Sc2TeSe3 (P-4m2) by PBEsol (remark: without LO-TO splitting) => highest phonon wavenumber at q = 0 (without LO–TO splitting) 219 cm^-1